Compound & Case & Method & Remark & Thermochemical reaction threshold ΔE(0 K) [eV] \\
\hline
gas-phase EI fragmentation pathway BCl(AsH3) + e⁻ → [BCl]⁺ + AsH3 + 2e⁻ & - & ωB97M-V//ωB97X-D3(BJ) & not checked against measurements; the neutral has a lower form & 9.96 \\
ionizing collision of an electron with a free TaO2H molecule producing TaO2 + H⁺ + 2e & - & PBE0-D3(BJ)//ωB97X-D3(BJ) & not checked against measurements & 16.53 \\
gas-phase electron-impact dissociative ionization MoO2(NH2)2 + e⁻ → NH2⁺ + MoO2(NH2) + 2e⁻ & - & PBE0-D3(BJ)//ωB97X-D3(BJ) & not checked against measurements & 14.83 \\
the gas-phase ion-pair formation e⁻ + B(NH2)2 → B(NH2)⁺ + NH2⁻ + e⁻ & - & r2SCAN-D4//ωB97X-D3(BJ) & not checked against measurements & 12.26 \\
gas-phase dissociative ionization e⁻ + BHMe → BMe + H⁺ + 2 e⁻ & - & CCSD(T)//ωB97X-D3(BJ) & not checked against measurements & 16.64 \\
gas-phase electron-impact dissociative ionization AsH2(SiH3) + e⁻ → SiH3⁺ + AsH2 + 2e⁻ & - & r2SCAN-D4//ωB97X-D3(BJ) & not checked against measurements & 10.96 \\
gas-phase dissociative ionization e⁻ + Li(MeCp) → Li + MeCp⁺ + 2 e⁻ & - & B2GP-PLYP-D3(BJ)//ωB97X-D3(BJ) & not checked against measurements; a ground state's spin is unsure & 11.37 \\
gas-phase DEA pathway of ZrCl2(OH) with ZrCl2⁻ as the ionic fragment and OH as the neutral fragment & - & ωB97M-V//ωB97X-D3(BJ) & not checked against measurements & 4.15 \\
dissociative attachment process e + BClBr2 → Cl⁻ + BBr2 in the gas phase & - & r2SCAN-D4//ωB97X-D3(BJ) & not checked against measurements & 1.32 \\
the gas-phase dissociative electron attachment e⁻ + ZnMe(CH2tBu) → Zn(CH2tBu) + CH3⁻ & - & PBE0-D3(BJ)//ωB97X-D3(BJ) & not checked against measurements & 3.07 \\
gas-phase electron-impact dissociative ionization C2F3Cl + e⁻ → CF2⁺ + CFCl + 2e⁻ & parent molecule: chlorotrifluoroethylene & r2SCAN-D4//ωB97X-D3(BJ) & - & 14.75 \\
gas-phase dissociative electron attachment e⁻ + SiF2(NMe2) → SiF(NMe2) + F⁻ & - & PBE0-D3(BJ)//ωB97X-D3(BJ) & not checked against measurements & 1.26 \\